Computed values

Q: What does r2SCAN give for HfAgCu4 [No. 216]?
A: The lattice parameter a is 6.900 Å, the crystallographic density Dx is 10.93 g/cm^3, the nearest-neighbor distance averaged over all atoms is 2.576 Å and the avg. distance from Ag to its 16 NNs is 2.892 Å.

Q: What does r2SCAN give for MgAg3Ga3 [No. 148]?
A: The lattice parameter a is 7.704 Å and the cell parameter along the c axis is 15.62 Å.

Q: What does r2SCAN give for Hf substituting for Zr in CrB-type ZrAl [Cmcm] (1 in 12)?
A: The lattice parameter a is 3.360 Å, the b-axis length is 10.90 Å, the cell parameter along the c axis is 4.274 Å, the doped-site bond distance d_avg, averaged over the 13 nearest neighbours is 3.119 Å and the change in average atomic volume is -0.378 %.

Q: What does r2SCAN give for In(Pt) in L12 TiPt3 (4.17% In-doped)?
A: The lattice parameter a is 3.935 Å, the doped-site bond distance d_avg, averaged over the 12 nearest neighbours is 2.828 Å and the change in average atomic volume is 1.102 %.

Q: What does r2SCAN give for Ta6NbWC8 [No. 71]?
A: The lattice parameter a is 6.300 Å, the b-axis length is 6.304 Å and the cell parameter along the c axis is 8.915 Å.

Task: estimate the r2SCAN result for In2AlAs3 [No. 186].
Answer: lattice parameter a 4.203 Å and cell parameter along the c axis 20.80 Å

Task: estimate the r2SCAN+D3(BJ) result for In substituting for Te (site 3 of 3) in monoclinic GaTe [C2/m] (1 in 18).
Answer: lattice parameter a 17.38 Å, b-axis length 4.149 Å, cell parameter along the c axis 10.36 Å, doped-site bond distance d_avg, averaged over the 3 nearest neighbours 2.688 Å and change in average atomic volume -1.949 %

Task: estimate the r2SCAN result for LaY4Al5 [No. 123].
Answer: lattice parameter a 3.646 Å and cell parameter along the c axis 18.23 Å

Q: What does r2SCAN give for an ultrathin sheet of Th2S2SeH2?
A: The lattice parameter a is 4.033 Å and the separation of the outermost nuclei along the surface normal is 7.289 Å.

Q: What does PBEsol give for Sb substituting for Sn (site 3 of 3) in ScMn6Sn6 [P6/mmm] (1 in 18)?
A: The lattice parameter a is 5.323 Å, the cell parameter along the c axis is 8.804 Å, the doped-site bond distance d_avg, averaged over the 14 nearest neighbours is 3.073 Å and the change in average atomic volume is -0.061 %.

Q: What does r2SCAN give for In(Y) in YVO4 (yttrium vanadate) [No. 63] (1 of 6 replaced)?
A: The lattice parameter a is 5.776 Å, the b-axis length is 8.610 Å, the cell parameter along the c axis is 7.082 Å, the doped-site bond distance d_avg, averaged over the 6 nearest neighbours is 2.176 Å and the change in average atomic volume is -1.581 %.

Task: estimate the r2SCAN result for Mn(Nb) in A15 Nb3Si [No. 223] (1 of 24 replaced).
Answer: lattice parameter a 5.073 Å, doped-site bond distance d_avg, averaged over the 14 nearest neighbours 2.915 Å and change in average atomic volume -1.479 %

Task: estimate the PBEsol result for a (110) surface slab of RbScO2 (thickness t ≈ 10 Å (ordered-cell indices)).
Answer: lattice parameter a 8.380 Å, b-axis length 8.512 Å, nearest-neighbor distance averaged over all atoms 2.140 Å and separation of the outermost nuclei along the surface normal 8.951 Å

Q: What does HSE06 give for Co substituting for Al (site 3 of 3) in Al4CO4 [Cmc21] (1 in 16)?
A: The lattice parameter a is 5.735 Å, the b-axis length is 8.571 Å, the cell parameter along the c axis is 9.131 Å, the doped-site bond distance d_avg, averaged over the 4 nearest neighbours is 1.928 Å and the change in average atomic volume is 0.612 %.

Q: What does PBEsol give for Sr(La) in BaLaO [No. 129] (1 of 8 replaced)?
A: The lattice parameter a is 4.201 Å, the cell parameter along the c axis is 12.66 Å, the doped-site bond distance d_avg, averaged over the 4 nearest neighbours is 2.506 Å and the change in average atomic volume is 1.735 %.

Task: estimate the r2SCAN result for Ca3ZnN [No. 221].
Answer: lattice parameter a 4.869 Å